Computed values

rVV10 predicts that Pt1 Se8 Sn1 Zr2 (No. 156) (+3% biaxial strain in the (0001) plane, other dimensions held) has a calculated VBM–CBM gap of 0.0 eV.

DFT-HSE06 gives Ag1 Cu1 Sn1 Zr1 (No. 216) (on the lattice of ZrRhCuSn) a density of states within about 0.2 eV of the Fermi energy of 0.352 states/eV per atom and a mean magnitude of the group velocity on the Fermi surface of 5.386 10⁵ m/s.